PBEsol run on 2H-AlN, Zn hopping between interstitial positions, path: the lowest for long-range travel within one plane, charge +2 (remark: not checked against measurements) finished: activation energy for migration = 0.75 eV
RPBE run on fluorite-type NiSi2, migration of the As_{Si}–Vac_{Si} pair, path: the lowest for long-range travel (remark: not checked against measurements) finished: activation energy for migration = 1.28 eV, volume of migration, defined as +∂Em/∂p = 2.6 Å^3, rate of change of the diffusion barrier with equibiaxial tensile strain in the (001) plane, lowest value over orientations = -32 meV/%, biaxial strain sensitivity of the activation energy for migration, (001) plane, tension positive, signed maximum over orientations = 23 meV/%, min. dE_m/dε over orientations (uniaxial stress ∥ [100], tensile ε > 0) = -25 meV/%, max. dE_m/dε over orientations (uniaxial stress ∥ [100], tensile ε > 0) = 7 meV/%